orthorhombic Sc$_{8}$BiSb$_{3}$S$_{4}$ (Fmm2, no. 42)
functional: hybrid DFT (HSE06)
volume: 21.9 Å³ per atom

hexagonal CuAuO$_{2}$ (P6$_{3}$/mmc, no. 194)
functional: DFT (PBEsol)
remark: doubtful
volume: 11.6 Å³ per atom

monoclinic Sn$_{4}$SSe$_{7}$ (Cm, no. 8)
functional: r2SCAN+D3(BJ)
volume: 25.9 Å³ per atom

trigonal BeZn$_{2}$Se$_{2}$Te (P3m1, no. 156)
functional: hybrid DFT (HSE06)
volume: 22.9 Å³ per atom

Fe8Co (I4/mmm)
functional: DFT (r2SCAN)
volume: 11.6 Å³ per atom

hexagonal Sr$_{3}$As$_{2}$P (P-62m, no. 189)
functional: DFT (PBEsol)
volume: 29.1 Å³ per atom

Ag2Al3 (C2/m)
functional: DFT (r2SCAN)
volume: 16.3 Å³ per atom

tetragonal IrRh$_{8}$ (I4/mmm, no. 139)
functional: DFT (PBEsol)
volume: 13.6 Å³ per atom